Crystal, System, Functional, Wiberg bond order between the central Sc and the leaving O, IAO atomic charge at the Sc centre [e], IAO atomic charge on the departing O atom [e]
second transition state in the aqueous cleavage of the Sc-O bond of Sc(OH)2(H2O)-OSi(OH)3 (a cluster model of a silicate of Sc) by F⁻, "3 further explicit waters, etchant at 1 mol/L, a path on which the metal first binds the new group; at this point: 2 H transfers", ωB97M-V/SMD//B3LYP-D4, 0.28, 1.36, -0.92